Simulation summary

r2SCAN+rVV10 with HSE06 band edges + a polaron self-interaction correction run on MgZnSe2 (P-4m2, #115), gold-on-magnesium substitution, an ordered alloy (remark: spin-orbit coupling matters here, and is left out; less sure for a partly filled d or f shell; the host's gap may be too narrow; this method missed its lab check) finished: trap level Et − Ev (-1/0) = 1.44 eV, trap depth Ec − Et (-1/0) = 1.50 eV
HSE06 on r2SCAN geometries run on amorphous 1:2:1 indium-gallium-zinc oxide, O atom (bonded to 1 Ga and 2 Zn; 3.32 Å from the defect) at an O vacancy holding two H (charge 0; as two H on metals; the missing O was bonded to 2 Ga and 1 Zn; nearest metals Zn at 1.7 Å, Ga at 1.9 Å, Ga at 2.1 Å, Ga at 3.1 Å and Zn at 3.3 Å) (remark: such values missed their lab check; a learned potential made the glass) finished: ¹⁷O QCC (C_Q) = 5.13 MHz
HSE06 on r2SCAN geometries run on AlAs (F-43m) with Se replacing 3.12% of the As atoms (6.8×10²⁰ cm⁻³), periodic array of neutral dopants, at the undoped r2SCAN lattice, no spin-orbit coupling (remark: not checked against measurements) finished: Fermi-surface band velocity as a fraction of the undoped band's, corrected for folding by the dopant superlattice = 1.01, unfolded-band spectral weight at kF = 92 %, contribution of selenium orbitals to the band on the Fermi surface (FS) = 3.6 %, site-projected band weight at the Fermi surface (replaced atom, before doping) = 1.3 %
r2SCAN run on Al diffusion along the Σ9 (221)[1-10] STGB in fcc Rh (remark: this method missed its lab check) finished: sum of migration energy along [1-10] and any defect formation energy = 1.69 eV, sum of migration energy along [11-4] and any defect formation energy = 2.27 eV, activation energy in the easiest direction minus the bulk value = -1.78 eV, lowest grain-boundary diffusion activation energy relative to bulk, including the segregation energy = -1.87 eV
LAK on r2SCAN geometries run on amorphous gallium-zinc oxide (1:1 Ga:Zn), H atom (neighbours Ga at 1.56 Å (which has 3 O), Zn at 2.09 Å (4 O); nearest O at 2.52 and 2.67 Å) at interstitial H (charge -1; as H on metal; nearest metals Ga at 1.6 Å, Zn at 2.1 Å, Ga at 2.9 Å, Zn at 3.0 Å and Zn at 3.3 Å) (remark: such values missed their lab check, which had only other elements; a learned potential made the glass; usually not the lowest form at this charge) finished: C_Q(²H) = 0.085 MHz, quadrupole asymmetry parameter η = 0.05
G0W0@ωB97X-D3(BJ)//ωB97X-D3(BJ) run on gaseous Ir(acac)(chd), name: (acetylacetonato)(1,3-cyclohexadiene)iridium (remark: not checked against measurements) finished: binding energy of occupied level 13, counted from the highest, with levels of like energy grouped = 14.0 eV, binding energy of occupied level 14, counted from the highest, with levels of like energy grouped = 14.3 eV, binding energy of occupied level 15, counted from the highest, with levels of like energy grouped = 14.5 eV, binding energy of occupied level 16, counted from the highest, with levels of like energy grouped = 15.0 eV, binding energy of occupied level 17, counted from the highest, with levels of like energy grouped = 15.3 eV, binding energy of occupied level 18, counted from the highest, with levels of like energy grouped = 16.1 eV
r2SCAN+rVV10 in VASP run on a 4-atom In cluster on monolayer 1T-PtSe2, lowest form found, unreacted with the surface (remark: this method missed its lab check) finished: per-atom atomisation energy of the adsorbed cluster into gas-phase atoms, leaving the clean slab = 1.98 eV
r2SCAN+rVV10 run on clean Si(111)-2×2 with adatoms, band of the symmetric P-H stretch of PH2 bonded to Si (one mode per cell) at the reacting site after the step PH3(g) → PH2* + H* (at an adatom and the nearest rest atom (bare Si and bare Si)), 1.5 nm² cell (remark: not checked against measurements; the product may have lower forms) finished: infrared intensity per cell for polarization perpendicular to the surface = 3.9 km/mol
HSE06 run on interface-adjacent H interstitial in the HfO2/GaN(0001) heterostructure, 1.3 Å into the amorphous HfO2 from interface 1, the Ga face, (0001), of GaN against HfO2, bonded to 1 O at charge +1, bonded to 2 Hf at charge -1 (remark: one site in one model; shallow levels aren't counted; includes a wider rearrangement of the stack) finished: equilibrium charge state with EF = E_VBM of GaN = 1 e, stable charge state at the CBM of GaN = -1 e
optB88-vdW//rev-vdW-DF2 run on reaction Ta(N(CH3)2)5* + H* → Ta(N(CH3)2)4* + HN(CH3)2* on N-terminated ε-TaN(10-11) (remark: the same calculation in rev-vdW-DF2 missed its lab check; the barrier may be far too high, as the path may not begin at the reactant's lowest pose; only an estimate, as no saddle converged) finished: Ea relative to separately adsorbed reactants = 1.74 eV
B3LYP-D4/C-PCM run on the aqueous cleavage of the Si-Si bond of Si(SiH3)(OH)2-SiH3 (a cluster model of silicon) by F⁻, 1 further explicit water, etchant at 1 mol/L, associative path (remark: this method missed its lab check; with so few waters the barrier may be far off) finished: increase in Gibbs energy at 25 °C across the pair of points setting the barrier in ωB97M-V = 32.2 kJ mol⁻¹
RPBE on rescaled r2SCAN geometries run on IrO2 (P4_2/mnm, #136), bound I–vacancy pair, with the vacancy on the O site,, I next to 4 Ir and 6 O (remark: not checked against measurements; the small cell strains the interstitial, raising its energy) finished: binding energy of interstitial iodine to the vacancy excluding ZPE (positive for attraction) = 4.45 eV, Eb(I–vacancy) for interstitial I (positive = bound, incl. r²SCAN ZPE) = 4.45 eV
HSE06 run on α-Al2O3, defect pair of a hafnium-on-aluminum substitution and a lanthanum-on-aluminum substitution, in its lowest form at each charge (remark: its two charges lie on unlike sites or axes; not checked against measurements) finished: trap level Et − Ev (-1/0) = 7.39 eV, pressure coefficient of the energy separation from the VBM up to the (0/-1) level = 21 meV/GPa, linear pressure coefficient of E_CBM − ε(0/-1) = 31 meV/GPa
harmonic transition-state theory on r2SCAN+rVV10//rev-vdW-DF2 run on HCl* dissociation step to Cl* + H* on RhAl(110), Al/Rh termination, 8.9 O per nm² precoverage, 1.01 nm² cell (remark: the same calculation in rev-vdW-DF2 missed its lab check on clean surfaces' barriers; the saddle has no imaginary mode on a rigid slab; the surface itself rearranges; may include a further rebuilding of the surface; any barrier to entering the layer is left out) finished: log10 of the probability of reaction per impinging gas molecule at 300 °C, provided the layer does not block it = 0.0
r2SCAN run on 1L-Ga2O3 (α-In2Se3 type), in a form with sixfold metals and the middle anion off-centre, on the polar form's lattice (remark: not checked against measurements) finished: energy measured from that of the polar configuration = 111.68 meV per 5-atom cell
HSE06 run on monoclinic ZrO2 (P2_1/c, #14), defect pair of a carbon-on-oxygen substitution and a chlorine-on-oxygen substitution, charge 0, spin 1/2, on the O site with 4 Zr at a mean 2.21 Å and the O site with 3 Zr at a mean 2.09 Å, about C1 symmetry, nucleus: C with 4 Zr at 2.20 to 2.31 Å and 1 Cl at 2.49 Å, part of the defect and with the most spin (remark: this charge is never the stable one) finished: principal ¹³C hyperfine coupling constant of smallest magnitude = -27.6 MHz, ¹³C hyperfine tensor eigenvalue with the second-largest absolute value = -28.5 MHz, largest-magnitude principal component of the carbon-13 HFC tensor = 141 MHz, core polarisation term of the ¹³C isotropic HFCC = -65.7 MHz